Simulation summary

Calculations on the boron interstitial in C (Fd3̄m) (at the energy minimum of the migration path) with DFT-PBEsol (remark: the same calculation in r2SCAN missed its lab check) yield a V_rel (q = -1, E_F = VBM) of 12.3 Å3 and an Ω_rel for q = -1 with E_F at the conduction-band minimum of 11.5 Å3.
With HSE06 (relaxed in HSE06), we obtain for H_i in a-In-Ga-Zn-O (In:Ga:Zn = 1:2:1) (Δμ = 0 relative to ½H₂, E_F = CBM, sample 8 with 171 atoms) (remark: a learned potential made the glass; not checked against measurements; includes a lasting rearrangement of the glass) an E_form at the most stable site (OH beside 2 trapped e⁻, q = -1) of -0.84 eV.
With HISS, we obtain for an O vacancy with added 2 H near the interface of nitrided SiO2 on the polar faces of 4H-SiC (0.9 Å into the amorphous SiO2 from interface 1, the Si face, (0001), of 4H-SiC against nitrided SiO2) (remark: one site in one model; not checked against measurements) a ΔE_pass (molecular H₂ reference, E_F at 4H-SiC midgap, negative if exothermic) of -1.37 eV.
Calculations on adsorbed cyclo[C(C(CH)(CH₂))CCHC(CH₂)CHCH] on the Ru(101̄5) surface with rev-vdW-DF2 yield an adsorbate net charge from Bader charge analysis of -1.34 e, a ΔWF on adsorption, 1.69 nm² per adsorbate of -0.51 eV and a highest adsorbate normal-mode frequency (harmonic approximation) of 3081 1/cm.
Calculations on electron-impact cracking of Rh(PF₃)₃ gas to Rh(PF₃)₂⁺ + PF₃ + 2e⁻ with PBE0-D3(BJ)//ωB97X-D3(BJ) (remark: not checked against measurements) yield a 0 K thermochemical limit for the reaction of 8.93 eV.
With HSE06 on r2SCAN+rVV10 geometries, we obtain for polar orthorhombic (Pca21) HfO2 with Ti on 6.25% of the cation sites ((001) film at -2% biaxial strain, one quasi-random Hf30Ti2O64 cell, uniform polarization reversal with oxygen crossing the cation planes, through Pbcm) a theoretical band gap (at the transition state) of 4.75 eV.
With DFT-HSE06, we obtain for B2 LuHg (r2SCAN-optimized geometry) a ρλ at constant λ of 11.9 ×10⁻¹⁶ Ω m².
Calculations on the gas-phase reaction WO(NMe2)4 → WO(NMe2)3 + NMe2 with a collision-limit estimate on PBE0-D3(BJ) (remark: not checked against measurements) yield a log10 of the upper-bound first-order rate constant (s⁻¹) in the high-pressure limit at 200 °C of -1.9, a log10 of the upper-bound first-order rate constant (s⁻¹) in the high-pressure limit at 300 °C of 2.0 and a log10 of the upper-bound first-order rate constant (s⁻¹) in the high-pressure limit at 400 °C of 4.6.
With RPBE//rev-vdW-DF2, we obtain for cleavage of chlorine from surface-bound CH₃Cl, with CH₃ and Cl both staying adsorbed, on TaSi₂(101̄2) terminated by silicon (remark: a structure isn't fully relaxed; the reactant is unbound in this method, so this means little) an activation energy (E_a) relative to the adsorbed reactant state of 0.84 eV.
Calculations on Ag solute atom at the [11̄0]-axis Σ11 symmetric tilt CSL boundary on the (113) plane of fcc Rh (one segregated atom for every 0.84 nm² of boundary) with DFT-r2SCAN (remark: this method missed its lab check) yield a segregation energy at the most stable site, relative to a substitutional site in bulk Rh (negative = favorable segregation) of -0.37 eV.
Calculations on an oxygen-on-phosphorus substitution in zinc-blende BP (Δμ_i = 0 for all elements, relative to the elemental phases) with rev-vdW-DF2 with HSE06 band edges (remark: not checked against measurements) yield a formation energy ΔE_f with the Fermi level at the center of the bandgap of 0.96 eV and an equilibrium charge state for a mid-gap Fermi level of 0.00 e.
Calculations on a magnesium-on-aluminum substitution in α-Al₂O₃ (R3̄c) (charge 0, spin 1/2, about C1 symmetry, nucleus: Mg with 6 O at 1.90 to 2.34 Å, part of the defect, 2.34 Å from the atom with the most spin) with DFT-HSE06 (remark: the isotropic part lacks core polarization) yield a magnesium-25 hyperfine interaction along the principal axis of weakest coupling of 1.62 MHz, a magnesium-25 hyperfine interaction along the principal axis of second-strongest coupling of 2.81 MHz and a largest-magnitude principal value of the ²⁵Mg hyperfine tensor of 2.81 MHz.
Calculations on formation of a rearranged CF₃C⁺ ion via e⁻ + CF₃CN → CF₃C⁺ + N + 2e⁻ in the gas phase (parent molecule: trifluoroacetonitrile) with B2GP-PLYP-D3(BJ)//ωB97X-D3(BJ) (remark: this method's mean absolute error is over its lab check's limit) yield a 0 K thermochemical limit for the reaction of 17.72 eV.
Calculations on the gas-phase dissociation PdH(acac) → Pd(acac) + H (acac: acetylacetonato) with ωB97M-V//ωB97X-D3(BJ) (remark: not checked against measurements) yield a bond dissociation energy at 0 K of 2.17 eV.
With ωB97M-V//ωB97X-D3(BJ), we obtain for dissociative electron capture by gaseous RhHCl to give RhH⁻ and atomic chlorine (remark: not checked against measurements) a 0 K thermochemical limit for the reaction of 2.43 eV.
With HISS, we obtain for an interstitial O2 molecule in amorphous InGaZnO4 (cooled at 3 K/ps) (at a site beside a void where it rests at charge 0 as a triplet O2 molecule, with O bonded to Zn at 2.43 Å, and O bonded to no metal, Fermi level at the conduction band minimum, against O2 gas) (remark: a learned potential made the glass; not checked against measurements, and a related check on crystals missed; without dispersion; one site in one model) a defect formation energy, q = -1 of -0.25 eV and a defect formation energy, q = -2 of -1.17 eV.
With DD-r2SCAN, we obtain for the antimony–vacancy pair in diamond cubic Si (Fd3̄m) (N↑ − N↓ equivalent to 1 μB at q = 0 and 0 μB at q = -1, higher-lying local minimum at q = 0) (remark: the spin is unsure; may be a broken-symmetry spin state; it has rearranged away from the named sites) a ΔQ in the one-dimensional configuration coordinate diagram (0/-1) of 8.74 amu^½ Å and a max. atomic displacement, 0/-1 of 0.70 angstrom.
With ωB97M-V//ωB97X-D3(BJ), we obtain for gaseous SiHCl2Br (name: bromodichlorosilane) a Si(3p) character of the attached electron's orbital at the anion's equilibrium geometry of 30 %, a Si(3s) character of the attached electron's orbital at the anion's equilibrium geometry of 24 %, a Br(4p) character of the attached electron's orbital at the anion's equilibrium geometry of 20 %, a Cl(3p) character of the attached electron's orbital at the anion's equilibrium geometry of 19 % and a root-mean-square (RMS) radius of the orbital occupied by the extra electron in the geometry-optimized anion of 2.1 angstrom.
With r2SCAN+rVV10, we obtain for a coherent rutile TiO₂/GeO₂ multilayer with periodic (001) stacking (3/3 cation-layer stacking, stress-free Amm2 structure, axes of the ideal rutile cell, a ≤ b) (remark: this method missed its lab check; the cell is polar, so this may be a frozen ferroelectric's response; undoped rutile TiO2 comes out much too soft) a soft phonon frequency for polarization along a of 119 1/cm, a soft-mode frequency along the b axis of 119 1/cm, a soft phonon frequency for polarization along c of 387 1/cm, a soft-mode fraction of the ionic dielectric tensor component ε_ion,aa of 0.20, a soft-mode fraction of the ionic dielectric constant along b of 0.20 and a soft-mode share of the c-axis lattice permittivity of 0.84.
With DFT-r2SCAN, we obtain for an O atom (bonded to 1 Ga and 2 Zn; 3.70 Å from the defect) at an O vacancy (charge 0; the missing O was bonded to 1 Ga and 2 Zn; nearest metals Zn at 1.5 Å, Ga at 1.6 Å, Zn at 1.8 Å, Zn at 3.4 Å and In at 3.6 Å) in amorphous In-Ga-Zn oxide (In:Ga:Zn = 1:1:4) (remark: not checked against measurements; a learned potential made the glass; with the core hole its sign may differ) an initial-state chemical shift of the O 1s binding energy from its mean in the defect-free film of -0.36 eV and a ΔE_B(O 1s, initial state) with respect to the same site in the defect-free cell of 0.01 eV.
Calculations on tricarbonyl(trimethylenemethane)ruthenium adsorbed on a full inhibitor layer of trimethoxy(phenyl)silane (bound by SiPh(OMe)3 + H* → SiC8H11O2* + CH4O; 2.1 per nm²) on OH-terminated amorphous SiO₂ (4.1 OH nm⁻²) (surface cell area 1.45 nm²) with ωB97M-V//r2SCAN+rVV10 (remark: not checked against measurements; one patch of a glass that a learned potential made; the slab has a lower form) yield an energy change on adsorption of the intact molecule (negative if bound) of -0.73 eV.
With DFT-r2SCAN, we obtain for an In atom (with a share of the trapped electrons; neighbours O at 2.22, 2.30, 2.31 and 2.42 Å; nearest metal Ga at 2.57 Å; 2.07 Å from the defect) at an O vacancy holding one H (charge -1; as H on metal; the missing O was bonded to 2 In, 1 Ga and 1 Zn; nearest metals Ga at 1.9 Å, Zn at 1.9 Å, In at 2.1 Å, In at 2.3 Å and In at 3.7 Å) in amorphous oxide with a metal composition of In:Ga:Zn = 3:1:2 (remark: such values missed their lab check, which had only other elements; a learned potential made the glass; metals trap two of the electrons, and in HSE06 such forms are almost never as stable as charge +1) a ¹¹⁵In NMR quadrupolar coupling parameter C_Q of -296 MHz and a η_Q of 0.38.
With spin-polarized r2SCAN+rVV10 on geometries relaxed without spin, we obtain for a shorted capacitor of tetragonal (P4mm) BaTiO3 (001) between Al(001) electrodes (16 cation planes thick, ending in TiO2 below and BaO above, fcc Al strained to fit the film, abrupt single-domain model, polarized away from the top interface) (remark: the same calculation in HSE06 missed its lab check; an electrode reconstructed; carriers spilled into the film in r2SCAN+rVV10, so barriers and fields reflect a pinned band edge, not the interface) an electron Schottky barrier height with polarization pointing away from the interface of -0.40 eV, an electron SBH at the interface on the head side of the polarization vector of -0.13 eV, a φ_Bp at the interface where P points from the electrode into the film of 2.62 eV and a hole barrier height for polarization directed toward the interface of 2.34 eV.
With scalar-relativistic Hartree-Fock, we obtain for the nitrogen–gallium neutral-atom pair in isolation (zero of energy at infinitely separated atoms, lowest electronic state obtained) (remark: not checked against measurements) an interaction potential at an internuclear distance of 0.4 Å of 864.1 eV, an interaction potential at an internuclear distance of 0.45 Å of 605.7 eV, an interaction potential at an internuclear distance of 0.5 Å of 433.4 eV, an interaction potential at an internuclear distance of 0.6 Å of 236.4 eV, an interaction potential at an internuclear distance of 0.7 Å of 138.4 eV and an interaction potential at an internuclear distance of 0.8 Å of 84.87 eV.
With LC-ωPBE-D3(BJ)/SMD//B3LYP-D4, we obtain for the aqueous cleavage of the Si-N bond of Si(OH)3-NH2 (a cluster model of silicon nitride) by OH⁻ (no further explicit waters, etchant at 1 mol/L, associative path) (remark: this method missed its lab check; with so few waters the separated reactants lie too high, so the etchant seems too reactive; ωB97M-V's Si-N barriers are far below those from measured etch rates) an effective activation Gibbs energy at 25 °C (maximum rise above the lowest preceding minimum, reactants included) of 87.9 kJ mol⁻¹ and a log10 of the Eyring rate constant per bond (s⁻¹) at 25 °C and 1 M etchant of -2.6.
Calculations on V_O near the m-ZrO₂(001)/a-SiO₂ interface (interface 1, 5.9 Å deep in monoclinic ZrO₂, 3 bonds to Zr) with DFT-HSE06 (remark: one site in one model) yield an integrated spin density in charge state -2 of 0.00 Bohr magnetons and a shortest Zr···Zr separation across the vacancy, charge state -2 of 3.22 angstrom.
With RPBE//rev-vdW-DF2, we obtain for the decomposition of chemisorbed or physisorbed CHNH to surface-bound CNH and H on Ni/Si-terminated NiSi(111) (remark: not checked against measurements) a ΔE_rxn (species adsorbed separately) of 0.36 eV.
Calculations on the decomposition of chemisorbed or physisorbed SiCl₃I to surface-bound SiCl₃ and I on Co/Si-terminated CoSi(100) with rev-vdW-DF2 (remark: this method missed its lab check) yield an activation energy (E_a) relative to the adsorbed reactant state of 0.13 eV and a transition-state energy relative to the gas-phase reactant of -0.90 eV.
With DFT-PBEsol, we obtain for Cu_3 on Mo(110)-(2×1)-O (0.5 ML, threefold hollow sites) (most stable cluster geometry obtained, surface reaction not included) (remark: the same calculation in r2SCAN+rVV10 missed its lab check; rests on an intact structure that is metastable against reacting with the surface) a reaction energy for cluster(N) → cluster(N−1) + isolated adatom, all adsorbed of 0.43 eV.
With ωB97M-V//ωB97X-D3(BJ), we obtain for gaseous Mo(CO)5(PH3) (name: pentacarbonyl(phosphine)molybdenum) (remark: the ion is at best metastable) a C(2p) character of the attached electron's orbital at the anion's equilibrium geometry of 49 %, an O(2p) character of the attached electron's orbital at the anion's equilibrium geometry of 19 %, a P(3s) character of the attached electron's orbital at the anion's equilibrium geometry of 8 %, a Mo(4d) character of the attached electron's orbital at the anion's equilibrium geometry of 4 %, a H(1s) character of the attached electron's orbital at the anion's equilibrium geometry of 4 % and a share of the attached electron's orbital in the relaxed anion not accounted for by the isolated atoms' occupied shells of 11 %.
With r2SCAN+rVV10, we obtain for a vacuum-separated Hf₀.₅Zr₀.₅O₂ (011) slab containing 8 cation layers and constructed from the monoclinic structure (space group P21/c) (cations ordered in alternating Hf and Zr planes, 3 H₂O per surface, in-plane cell area 38 Å²) (remark: not checked against measurements; sensitive to the arrangement of H) a ⟨M–O⟩ bond length of 3-coordinated O at the lower-vacuum-level termination of 2.08 angstrom, an average Bader charge of O bonded to 3 cations at the surface with the lower vacuum level of -1.30 e, an avg. bond length of OH bound to 1 cation (lower-E_vac face) of 2.10 angstrom, an average partial charge (Bader) on OH attached to 1 cation on the face where the vacuum level is lower of -0.70 e, an average bond length of 2-fold cation-coordinated OH at the termination with the lower vacuum level of 2.15 angstrom and an average Bader charge of OH bonded to 2 cations on the surface with the lower vacuum level of -0.69 e.
With transition-state theory on optB88-vdW//r2SCAN+rVV10, we obtain for the reaction O-H* + Hf(MeCp)2Me2 → O-Hf(MeCp)2Me* + CH4 (Hf(MeCp)2Me2 = dimethylbis(methylcyclopentadienyl)hafnium) on OH-terminated amorphous TiO₂ (4.1 OH nm⁻²) (1.46 nm² surface unit cell, gas-phase pressure of 10 Pa) (remark: not checked against measurements; one patch of a glass that a learned potential made) a −k_B d ln k_des/d(1/T) of the gaseous product at 250 °C of 0.25 eV and a common logarithm of k_des in s⁻¹ for the volatile product at 250 °C of 10.6.